DFT results

formula, symmetry, theory, remark, polycrystalline shear wave velocity [km/s], θD from elastic constants [K], experimental value
Bf-TiB, -, GGA-PBEsol, -, 6.520, 977.1, "TiB (Pnma): Debye temperature = 662 K (calorimetric, traces of TiB2, low-temperature specific heat)"
monoclinic Au2In2SeS3, "Cm, no. 8", GGA-PBEsol, -, 1.123, 126.9, -
Mg4ZnCdS6, C2/m, r²SCAN, -, 3.633, 459.6, -
monoclinic Rb2AlGaSiGe, "Cm, no. 8", PET-MAD-S 1.6 (machine-learned potential), -, 2.667, 282.8, -
tetragonal BaEu4Cd, "P4/mmm, no. 123", HSE, doubtful: it relaxed to a cell whose proportions differ from the given one's by over 8%, 1.281, 116.9, -
orthorhombic Sc2S2Te, "Immm, no. 71", GGA-PBEsol, -, 2.888, 330.6, -
orthorhombic MgCdZn2S4, "Amm2, no. 38", GGA-PBEsol, -, 2.032, 242.4, -
orthorhombic BaCaIrAgN, "Imma, no. 74", MACE-MPA-0 (machine-learned potential), -, 1.904, 221.4, -